Computed values

Crystal  Symmetry  Case  Method  Remark  Result
nitrogen-on-oxygen substitutional defect in amorphous indium-gallium-zinc oxide (In:Ga:Zn molar ratio of 3:1:1)  -  avg. over sites  HSE  a learned potential made the glass; not checked against measurements, and a related check on crystals missed; a single hole may be bound too weakly  effective correlation energy U -0.09 eV
(110)-oriented silicon in which every top surface atom carries one H atom  -  etch step H2O2(g) → H2O (near the surface, with no covalent bond to it) + O (on the site's own Si and its neighbour H), with the surface's Si-H (the named bond) parted (the first reaction of H2O2 near the Si-H end group's bond of (*Si)(*SiH)2SiH), cell area 1.25 nm²  HSE06-D3(BJ)//r2SCAN+rVV10 with a ωB97M-V cluster correction  not checked against measurements  adsorption energy before reaction (negative if bound) -0.17 eV; reaction energy (from the separated reactants to the product) -4.48 eV
[Au(C5H7O2)(OH)(H2O)2]⁺ in aqueous solution  -  square planar, singlet, ligand bound by 1 C; ligand, in any protonation state: acetylacetonate  ωB97M-V/SMD//B3LYP-D4 with 12 explicit outer waters  -  total intrinsic atomic orbital charge on the outer waters 0.29 e
AlH2(EtCp) adsorbed on Al-terminated NiAl(100)  -  -  rev-vdW-DF2  an adsorbate's ring lies on the surface, and has nearly left its metal  zero-point energy change on adsorption -0.03 eV; net Bader charge on the adsorbate -2.91 e; work function change on adsorption (one adsorbate per 1.0 nm²) -0.11 eV; highest harmonic wavenumber of the adsorbate 2998 cm-1
AgCl(s)  Fm-3m  etch reaction AgCl(s) + CO(g) → AgCl(CO)(g)  HSE06-D3(BJ)//r2SCAN+rVV10  only r2SCAN+rVV10 has a lab check's verdict  overall reaction energy per atom removed 1.22 eV
InGaZnO4  P2/m, no. 10  Al–vacancy complex (Al_Ga–V_Zn), no cation disorder, net spin moment per supercell 1 μB in charge state -1 and 0 μB in charge state -2  HISS  one charge is never the lowest (negative U); the carrier changes its orbital on the way; such barriers missed their lab check, and real ones can be far lower  classical capture barrier from the configuration-coordinate curves (electron capture at charge -1) 0.10 eV; Marcus capture barrier (electron capture at charge -1) 0.15 eV; Marcus capture barrier (hole capture at charge -2) 0.01 eV
F-terminated m-HfO2(-111) (18.3 F nm⁻²)  -  reaction Hf* + 4 F* + 3 SiCl4(g) → Hf vacancy + HfFCl3(g) + 3 SiFCl3(g) at a top Hf atom (originally bonded to 6 F; already out on the surface, 6.3 Å from its lattice site), reconstructed surface, 1.31 nm² cell  rev-vdW-DF2//r2SCAN+rVV10  r2SCAN+rVV10 missed its lab check on which materials etch; the surface has many rebuilt forms, and lower ones may exist; the surface is metastable, as it has a lower form  overall reaction energy per atom removed 1.21 eV
2H-AlN  -  Ca–Zn complex (Ca_Al–Zn_Al), charge +1, spin 3/2, about Cs symmetry, nucleus: Zn with 4 N at 1.97 to 2.07 Å, part of the defect, 3.96 Å from the atom with the most spin  r2SCAN on HSE06 geometries  a state with opposed spins is lower; the ground state is unsure; the isotropic part lacks core polarization  isotropic ⁶⁷Zn hyperfine coupling a -12.8 MHz; axial ⁶⁷Zn hyperfine coupling b (A∥ = a + 2b) 2.40 MHz